Simulation summary

With DFT-r2SCAN, we obtain for the (310) surface plane of cubic BaNi2P8 [Fm-3m] (NSP calculation) a work function of 4.22 eV.
With DFT-PBEsol, we obtain for the (110) surface plane of Heusler Cu2HfAl a work function of 4.52 eV.